First-principles data

compound  symmetry  method  formation energy from the elements [eV/atom]
rhombohedral Ba<sub>3</sub>Tb<sub>4</sub>O<sub>9</sub>  R32, no. 155  r²SCAN  -3.45